Simulation summary

Calculations on NaScSnO4 (Pmc21) with HSEsol (remark: without LO-TO splitting) yield a highest zone-center phonon frequency of 730 cm-1. With DFT (r2SCAN), we obtain for tetragonal Cu<sub>8</sub>KAs<sub>4</sub> (I4/m) a density of 6.58 g/cm³, an energy above competing phases of -20 meV/atom, a cohesive energy of 3.49 eV/atom and a states at Fermi level of 0.33 per eV per atom.